{"formula": "a free-standing (-101) film of 8 cation layers cut from monoclinic (P21/c) HfO2", "case": "2×1 cell, bare", "xc": "r2SCAN+rVV10", "remark": "not checked against measurements", "ECN of cation layer 1 from each surface, averaged over the two sides": 5.0, "ECN of cation layer 2 from each surface, averaged over the two sides": 6.8, "ECN of cation layer 3 from each surface, averaged over the two sides": 6.7, "ECN of cation layer 4 from each surface, averaged over the two sides": 6.8}
{"formula": "free-standing (101) slab of polar orthorhombic (Pca21) Hf0.5Zr0.5O2 with 8 cation layers", "case": "1×2 slab, polar along c, layer-by-layer Hf/Zr ordering, each 74 Å² cell carrying 3 added OH⁻ on its positive face and as many H⁺ on its negative face", "xc": "r2SCAN+rVV10", "remark": "not checked against measurements", "effective coordination number (ECN) in cation layer 1, counting from the positively polarised face": 5.4, "effective coordination number (ECN) in cation layer 2, counting from the positively polarised face": 7.0, "effective coordination number (ECN) in cation layer 3, counting from the positively polarised face": 6.9, "effective coordination number (ECN) in cation layer 4, counting from the positively polarised face": 6.7, "effective coordination number (ECN) in cation layer 5, counting from the positively polarised face": 6.7, "effective coordination number (ECN) in cation layer 6, counting from the positively polarised face": 6.7}
{"formula": "substrate-free ZrO2 film 6 cation layers thick, cut parallel to the (001) plane of the tetragonal P42/nmc crystal", "case": "Miller indices refer to a 3.6 × 3.6 × 5.2 Å cell, 1 O per 26 Å² cell on each surface replaced by 2 Cl each", "xc": "r2SCAN+rVV10", "remark": "not checked against measurements; it may have no barrier to the lower form; only metastable", "ECN of cation layer 1 from each surface, averaged over the two sides": 5.8, "ECN of cation layer 2 from each surface, averaged over the two sides": 7.0, "ECN of cation layer 3 from each surface, averaged over the two sides": 6.9}